Calculated properties

Experiment gives CuBr (F-43m) a band gap of 3.07 eV (zincblende, 4 K, two-photon absorption). When gamma-copper(I) bromide [F-43m] is calculated with PBE0, the theoretical band gap is 2.11 eV. We ran GW (G0W0 from HSE06) on MgIn2Se2Te2 [C2] (-3.6% biaxial strain in the (001) plane) and found that its theoretical smallest direct gap is 2.150 eV. We ran HSE06 hybrid DFT on Li2HgSiSe3Te [P1] (P1 order with 50% unlike pairs) (remark: doubtful: it includes the strain energy of another functional's geometry) and found that its energy relative to the Cm order is 6.457 meV/atom. We ran BEEF-vdW on Co2Ga2Se5 [P-3m1] (at the lattice parameters of Mn2Ga2Se5) (remark: doubtful) and found that its spin polarisation near the Fermi level is 15.61 %.